Calculated properties

Task: estimate the r²SCAN result for SrS2 (I4/mcm).
Answer: formation enthalpy -1.64 eV/atom

Q: What does r²SCAN+SOC give for ordered PbS0.25Te0.75 (C2/m)?
A: The formation enthalpy is -0.43 eV/atom.

Q: What does r²SCAN give for CuAl3 (C2/c)?
A: The N(E) within ~0.2 eV of EF is 0.332 states/eV per atom.

Q: What does r²SCAN give for Sr2PtAuN (P4/mmm)?
A: The theoretical density is 8.668 g/cm^3, the mean distance to the closest neighbouring atom is 2.507 Å, the lattice constant a is 5.381 Å, the lattice constant c is 3.846 Å and the mean bond length between the Pt site and its 2 nearest neighbours is 1.923 Å.

Q: What does optB88-vdW give for Ga2C (P6_3/mmc)?
A: The calculated band gap is 0.00 eV.

Task: estimate the WC result for Li2O (lithia) (P4_2/mnm) (+3% biaxial strain parallel to (001)).
Answer: strain energy 6.540 meV per atom and average in-plane stress (σxx + σyy)/2 (tensile > 0) 3.589 GPa

Q: What does HSE give for Al3N2Sb (P3m1)?
A: The lowest zone-center optical phonon frequency (negative if imaginary) is 39.39 cm^-1.

Q: What does GGA-PBEsol give for ordered Ba3Mg0.5Zn0.5S4 (R32)?
A: The elastic tensor component C13 is 23.61 GPa, the elastic tensor component C33 is 77.38 GPa, the elastic tensor component C44 is 19.29 GPa, the νH is 0.272, the isotropic aggregate VP is 4.230 km s⁻¹ and the transverse sound velocity vt of the polycrystalline aggregate is 2.367 km s⁻¹.

Q: What does rVV10 give for Ti3Se2S4 (C2/m)?
A: The incompressibility is 40 GPa.

Task: estimate the optB88-vdW result for PbSn3Te2Se2 (Cmmm).
Answer: volume 31.1 Å3/atom

Q: What does PET-OMAD-S (machine-learned potential) give for ordered TaSi0.5Ge0.5 (P2/m)?
A: The formation enthalpy is -0.21 eV/atom.

Q: What does PET-OMAD-S (machine-learned potential) give for LaInGaSn (Pmmm) (remark: without LO-TO splitting)?
A: The highest Γ-point phonon frequency is 150 cm^-1.